Simulation summary

Within embedded-cluster CASCI(3,5) on r2SCAN orbitals, Rb2SnF6:Mn⁴⁺ at 8 GPa is found to have a ²E level of 1.825 eV, a Stokes shift of the ⁴T_2 state of 0.387 eV and a luminescence photon energy ħω_em of 1.825 eV.

Within r2SCAN+rVV10, the (001) surface of NaAg2TaSe4 (I-42m) is found to have a semilocal IP of 5.91 eV and an EA (semi-local DFT) of 4.09 eV.

cubic LiY2Os (Fm-3m) was studied in r2SCAN+rVV10, where its density ρ equals 7.55 g/cm³, its decomposition energy (negative if stable) equals -2 meV/atom, its cohesive energy (E_coh) equals 4.90 eV atom⁻¹ and its density of states at the Fermi energy equals 0.64 per eV per atom.

KLiTe (P4/nmm) was studied in r2SCAN+rVV10, where its formation energy equals -1.26 eV atom⁻¹.

Within band alignment in G0W0 (on r2SCAN's bands), the (100) facet of tetragonal ZnGaAlSe4 (I-4) is found to have an ionisation energy of the most stable surface (G₀W₀) of 7.88 eV.

An O self-interstitial (O_i) in tetragonal KNaGdNbO5 (P4/nmm) was studied in r2SCAN, where its binding energy of an extra oxygen atom to the host lattice equals -0.51 eV, its change in cell volume induced by one extra oxygen atom equals 9.5 Å^3 and its change in total magnetic moment of the cell on adding one O atom equals 0.00 Bohr magnetons.

Within PBE-D3(BJ), SiGeO4 in the SSZ-35 (STF) framework at 8 bar and 395 K is found to have an energy relative to the quartz analog of 17.8 kJ/mol per T.

The (001) facet of monoclinic Nb6Mo3O18(SeO3)4(SeO4)2 (C2) was studied in HSE06, with the vacuum from r2SCAN+rVV10, where its IP (HSE06) equals 9.91 eV and its electron affinity χ of the lowest-energy surface calculated with HSE06 equals 5.83 eV.